* Al1 Fe1 Nb1 (space group Amm2, #38): DFT (r2SCAN) energy of the cheapest swap of two unlike atoms 0.07 eV
* (001)-oriented Cu1 K1 O1 surface (space group I4/mmm, #139): r²SCAN+rVV10 surface energy 0.43 J/m2
* α-TeO2, substitutional In impurity at the Te site: the study of a defect (r²SCAN, against HSE06's band edges) defect's formation energy in mid-gap, under the growth that favours it 1.36 eV
* CdSe2O5 (space group C2/c): hybrid DFT (HSE06) theoretical band gap 4.62 eV
* As2Se5 (space group Fdd2): hybrid DFT (HSE06) theoretical band gap 2.44 eV
* TiTa4S10 (space group R3m), (0001) surface: RPBE adsorption energy of OH by RPBE 1.48 eV
* Al4 Fe3 Mn2 (space group C2/m, #12): DFT (r2SCAN) volume 12.9 Å³/atom
* wurtz-kesterite Cu2ZnGeS4: DD-r²SCANH with spin-orbit coupling excess of the least direct gap over the band gap by DD-r2SCANH 0.00 eV
* Li1 O2 Tl3 (space group P-1, #2): DFT (r2SCAN) (remark: with most of the surface rearranged) mean surface energy of the equilibrium shape 0.10 J/m², share of the equilibrium shape on its main form of face 23 %, flatness of the equilibrium shape 1.23, elongation of the equilibrium shape 1.667, sphericity of the equilibrium shape 0.84, formation energy of a 5 nm particle -0.892 eV per atom
* In4AsP3 (space group Amm2): r²SCAN+rVV10 bulk modulus 68 GPa
* Au1 F6 O2 S1 Sb1 (space group P21/c, #14): DFT (r2SCAN) density 4.50 g/cm³, energy above competing phases 122 meV/atom, cohesive energy 3.55 eV/atom
* Cs2(SH)I (space group P21/m): r²SCAN+rVV10 shear modulus 9 GPa, Young's modulus 22 GPa
* Co1 Pt3 Si4 (space group P21/m, #11), without spin polarization: DFT (r2SCAN) volume 14.1 Å³/atom
* B2 K1 Pt6 Tl1 (space group P6/mmm, #191): r²SCAN+rVV10 shear modulus 42 GPa, Young's modulus 117 GPa
* Ir2 Mn5 (space group C2/m, #12): DFT (r2SCAN) bulk modulus 141 GPa
* As4 Pr5 Te1 (space group Immm, #71): DFT (r2SCAN) formation energy -1.79 eV/atom